DFT results

InGaZnO4 with an amorphous structure, O atom (bonded to 1 In, 1 Ga and 1 Zn; 3.96 Å from the defect) at interstitial H (charge +1; as a hydroxyl; nearest metals In at 2.5 Å, Ga at 2.6 Å, Ga at 2.7 Å, Zn at 2.7 Å and In at 3.0 Å) by HSE06 on r2SCAN geometries (remark: such values missed their lab check; a learned potential made the glass) → C_Q (e²qQ/h) of ¹⁷O 4.76 MHz